First-principles data

With DD-PBE0 on HSE06 geometries, we obtain for an interstitial lithium atom in quartz (SiO2) (P3_221) (charge 0, spin 1/2, about C1 symmetry, nucleus: O with 2 Si at 1.61 to 1.75 Å and 1 Li at 1.86 Å, 1.75 Å from the atom with the most spin) (remark: this charge is never the stable one; its structure isn't quite that of the measured centre) an isotropic ¹⁷O hyperfine coupling a of -9.52 MHz, an axial ¹⁷O hyperfine coupling b (A∥ = a + 2b) of -0.97 MHz, a quadrupole coupling eQVzz/h of ¹⁷O of -5.30 MHz and a net spin on the atom (in its Voronoi cell) of 0.006 electrons.
Calculations on nitrogen incorporated on the oxygen sublattice next to nitrogen incorporated on the oxygen sublattice in monoclinic HfO2 (charge +2, spin 1, on the O site with 3 Hf at a mean 2.08 Å and the O site with 3 Hf at a mean 2.08 Å, about C1 symmetry, nucleus: O with 3 Hf at 2.06 to 2.11 Å, 2.66 Å from the atom with the most spin, mean of 2 alike) with r2SCAN on HSE06 geometries (remark: in a test radical the isotropic part was over 25% off the all-electron value) yield an isotropic ¹⁷O hyperfine coupling a of -5.07 MHz and an axial ¹⁷O hyperfine coupling b (A∥ = a + 2b) of -2.42 MHz.
Calculations on antimony incorporated on the aluminum sublattice in sapphire (Al2O3) (charge -3, spin 1/2, about C1 symmetry, nucleus: O with 4 Al at 1.86 to 2.06 Å, 2.92 Å from the atom with the most spin) with PBEsol on HSE06 geometries (remark: this charge is never the stable one) yield an isotropic ¹⁷O hyperfine coupling a of -42.6 MHz, an axial ¹⁷O hyperfine coupling b (A∥ = a + 2b) of -5.78 MHz, a quadrupole coupling eQVzz/h of ¹⁷O of 3.21 MHz and a net spin on the atom (in its Voronoi cell) of 0.046 electrons.
Calculations on a zirconium self-interstitial in monoclinic ZrO2 (P2_1/c) (charge +1, spin 1/2, about C1 symmetry, nucleus: O with 4 Zr at 2.13 to 2.28 Å, 3.41 Å from the atom with the most spin) with PBEsol on HSE06 geometries yield an isotropic ¹⁷O hyperfine coupling a of -7.12 MHz, an axial ¹⁷O hyperfine coupling b (A∥ = a + 2b) of -2.53 MHz, a quadrupole coupling eQVzz/h of ¹⁷O of -0.86 MHz and a net spin on the atom (in its Voronoi cell) of 0.036 electrons.